Simulation summary

calcium silver cobalt fluoride CaAgCoF6 (C2, monoclinic) by r²SCAN+U => atomic volume 14 A^3/atom
cesium silver aluminum arsenide Cs2AgAlAs2 (P42/m, tetragonal) by r²SCAN+rVV10 => atomic volume 32 A^3/atom
cesium tungsten sulfide Cs4WS5 (P21/m, monoclinic) by DFT-r2SCAN => atomic volume 42 A^3/atom
Ge3Se4 (P-3, trigonal) by DFT-r2SCAN => atomic volume 28 A^3/atom
palladium iridium sulfide Pd2Ir2S5 (Pna21, orthorhombic) by r²SCAN+rVV10 => atomic volume 17 A^3/atom
beryllium scandium hafnium oxide Be3Sc2Hf3O12 (Ia-3d, cubic) by DFT-r2SCAN => atomic volume 10 A^3/atom
yttrium bismuth oxide YBiO (P4/mmm, tetragonal), without spin polarization by r²SCAN+rVV10 => atomic volume 22 A^3/atom
Co4Mn2SiAs (I41/amd, tetragonal) by DFT-r2SCAN => atomic volume 11 A^3/atom